DFT results

Compound	Case	Functional	Remark	Oxygen-17 quadrupolar coupling C_Q [MHz]	Asymmetry η_Q of the quadrupole coupling tensor
InGaZnO₄ quenched into the amorphous state at 3 K ps⁻¹	O atom (bonded to 1 In, 1 Ga and 1 Zn; 2.95 Å from the defect) at interstitial H (charge -1; as H on metal; nearest metals Zn at 1.6 Å, Zn at 1.8 Å, Ga at 2.8 Å, Ga at 3.0 Å and In at 3.1 Å)	r²SCAN	such values missed their lab check; a learned potential made the glass; usually not the lowest form at this charge	3.24	0.64